{"formula": "Pd7Al", "sg": "Fm-3m", "case": "interstitial B", "xc": "DFT (r2SCAN)", "binding energy of one added B atom [eV]": 0.83, "volume that one added B atom takes up [Å³]": 10.2, "change of the cell's net moment with one B atom added [μB]": 0.00}
{"formula": "Ag2Pt3", "sg": "Cmcm, No. 63", "case": "B at an interstitial site", "xc": "DFT (r2SCAN)", "binding energy of one added B atom [eV]": 1.47, "volume that one added B atom takes up [Å³]": 6.4, "change of the cell's net moment with one B atom added [μB]": 0.00}